Simulation summary

With PBE0@PBE, we obtain for a sheet of Sn2ZrPtS4Se4 (+3% uniaxial strain in its plane, at right angles to a shortest lattice vector, other dimensions held) an E_vac − E_CBM of 5.2 eV.